| Compound | Symmetry | Case | Theory | Remark | Result |
|---|---|---|---|---|---|
| ZnGaInO₄ | - | O primary knock-on atom (PKA), layered Ga/Zn-ordered phase, b < a < c, coordinated to 1 Ga + 3 In, 182 atoms, T = 0 K, direction about 3° from [100] at 62° to the closest bond, passing 0.9 Å from the In atom 3.9 Å along the path, one run at 14.3 eV recoil | r2SCAN molecular dynamics | may be off, as a trajectory didn't conserve energy well | PKA kinetic energy at t = 28.67 fs 3.16 eV; PKA kinetic energy at t = 41.55 fs 1.59 eV; PKA kinetic energy at t = 63 fs 0.64 eV; PKA kinetic energy at t = 95.78 fs 0.12 eV; PKA kinetic energy at t = 140.78 fs 0.08 eV; PKA kinetic energy at t = 208.27 fs 0.01 eV |
| WS2 | - | recoiling S atom, 2H polytype, bonded to 3 W, 150-atom cell at 0 K, at r2SCAN+rVV10's lattice, kicked along [-1 0.24 0.76 0.03], 38° from pointing at a bonded neighbour, on a line that passes 0.9 Å from the S atom 3.0 Å ahead, one trajectory after a recoil of 20.6 eV | r2SCAN molecular dynamics | - | PKA kinetic energy at t = 4.07 fs 19.00 eV; PKA kinetic energy at t = 5.13 fs 18.00 eV; PKA kinetic energy at t = 8.5 fs 13.71 eV; PKA kinetic energy at t = 12.44 fs 10.07 eV; PKA kinetic energy at t = 18.28 fs 10.03 eV; PKA kinetic energy at t = 27.07 fs 9.27 eV |
| AlAs | F-43m | recoiling Al atom, bonded to 4 As, 144-atom cell at 0 K, kicked along [-1 -0.72 0.65], 11° from pointing at a bonded neighbour, on a line that passes 0.5 Å from the As atom 2.4 Å ahead, one trajectory after a recoil of 22.6 eV | r2SCAN molecular dynamics | - | PKA kinetic energy at t = 3.56 fs 21.01 eV; PKA kinetic energy at t = 5.43 fs 18.09 eV; PKA kinetic energy at t = 7.48 fs 12.54 eV; PKA kinetic energy at t = 11.64 fs 2.29 eV; PKA kinetic energy at t = 17 fs 6.07 eV; PKA kinetic energy at t = 25.15 fs 5.58 eV |
| BN | - | B primary knock-on atom (PKA), hexagonal BN structure, bonded to 3 N, 192-atom cell at 0 K, at r2SCAN+rVV10's lattice, kicked about 3° off [0001], 88° from pointing at a bonded neighbour, on a line that passes 0.2 Å from the N atom 3.2 Å ahead, one trajectory after a recoil of 39.1 eV | r2SCAN molecular dynamics | - | PKA kinetic energy at t = 256.57 fs 0.28 eV; PKA kinetic energy at t = 385.86 fs 0.60 eV |
| GaP | F-43m | recoiling P atom, bonded to 4 Ga, 144-atom cell at 0 K, kicked about 3° off [111], 68° from pointing at a bonded neighbour, on a line that passes 2.0 Å from the Ga atom 4.0 Å ahead, one trajectory after a recoil of 11.9 eV | r2SCAN molecular dynamics | - | PKA kinetic energy at t = 3.93 fs 11.36 eV; PKA kinetic energy at t = 5.27 fs 11.04 eV; PKA kinetic energy at t = 8 fs 10.32 eV; PKA kinetic energy at t = 12.29 fs 9.31 eV; PKA kinetic energy at t = 18.35 fs 8.03 eV; PKA kinetic energy at t = 26.82 fs 5.49 eV |
| cubic GaSb | No. 216 | Ga primary knock-on atom (PKA), single 14.3 eV recoil event, 4 Sb nearest neighbours, 144-atom supercell at 0 K, initial velocity ~3° from [111] and 3° from the vector to one of those neighbours, aimed to miss the Sb atom 2.6 Å ahead by 0.1 Å | r2SCAN molecular dynamics | the pseudopotentials are a few % off in the closest collision | PKA kinetic energy at t = 655.37 fs 0.20 eV; PKA kinetic energy at t = 977.87 fs 0.00 eV |
| Si₂N₂O | - | Si primary knock-on atom (PKA), sinoite structure, c < b < a, PKA bonded to 3 N and 1 O, 200-atom cell, 0 K, recoil along [-0.32 1 -0.84], 36° from the nearest bond direction, impact parameter 1.0 Å to the O atom 3.6 Å ahead, single trajectory at E_PKA = 61.6 eV | r2SCAN molecular dynamics | - | PKA kinetic energy at t = 3.29 fs 51.74 eV; PKA kinetic energy at t = 4.99 fs 42.93 eV; PKA kinetic energy at t = 7.5 fs 37.59 eV; PKA kinetic energy at t = 10.95 fs 33.57 eV; PKA kinetic energy at t = 16.13 fs 26.20 eV; PKA kinetic energy at t = 25.22 fs 10.69 eV |
| Sb₂Te₃ | - | Te primary knock-on atom (PKA), tetradymite structure, PKA bonded to 3 Sb, 140-atom supercell at 0 K, r2SCAN+rVV10 lattice constants, recoil direction [-1 0.34 0.66 -0.45], 100° off the nearest bond direction, impact parameter 1.7 Å to the Te atom 3.5 Å ahead, single trajectory at a PKA energy of 17.2 eV | r2SCAN molecular dynamics | - | PKA kinetic energy at t = 7.4 fs 16.93 eV; PKA kinetic energy at t = 11.86 fs 16.59 eV; PKA kinetic energy at t = 16.37 fs 16.17 eV; PKA kinetic energy at t = 23.24 fs 15.42 eV; PKA kinetic energy at t = 35.16 fs 13.42 eV; PKA kinetic energy at t = 51.6 fs 7.87 eV |
| AlF₃ | - | F primary knock-on atom (PKA), α-AlF₃, 2 Al neighbours, 176-atom supercell at 0 K, PKA ≈3° off a bond axis pointing away from that neighbour, 29° from the closest bond direction, 57° from c, impact parameter 0.8 Å with the F atom 5.0 Å ahead, single trajectory at E_PKA = 39.1 eV | r2SCAN molecular dynamics | - | PKA kinetic energy at t = 30.71 fs 0.52 eV; PKA kinetic energy at t = 46.53 fs 0.06 eV; PKA kinetic energy at t = 67.36 fs 1.24 eV; PKA kinetic energy at t = 102.41 fs 0.47 eV; PKA kinetic energy at t = 153.81 fs 0.09 eV; PKA kinetic energy at t = 227.25 fs 0.02 eV |